Computed values

- RbKBa6 (#187): LDA density of states within about 0.4 eV of the Fermi level 1.144 states/eV per atom
- MnPdGe (P-62m), (10-10) surface, 16.0 Å film: r²SCAN work function 4.45 eV
- (010)-oriented GeSiO4 surface (#31), slab thickness = 17.3 Å: GGA-PBEsol ionization potential 8.30 eV
- (11-20)-oriented SrIn2P2 surface (#194), slab thickness = 4.1 Å: GGA-PBEsol ionization potential 3.68 eV
- yttrium oxyiodide, N-for-O substitution in a sheet, on 1 of 8 sublattice sites: GGA-PBE work function 6.33 eV
- InGaSe2 (Cm), sheet, 2 layers: PET-OMAD-S+D3(BJ) (machine-learned potential) cleavage energy 0.48 J/m²
- stishovite (SiO2) (P42/mnm), (110) surface, 8.8 Å film: LDA surface energy 1.76 J/m² [lab value: SiO2 (amorphous): mean surface energy 0.27 J/m² (surface enthalpy)]
- PbSnO2 (#99): LDA calculated band gap 0.38 eV